bismuth gallium oxide (BiGaO$_{3}$) [Pcca, orthorhombic] by G0W0 with spin-orbit coupling => computed band gap 3.33 eV
scheelite-type KTcO4 [I41/a] by hybrid DFT (HSE06) => computed band gap 4.72 eV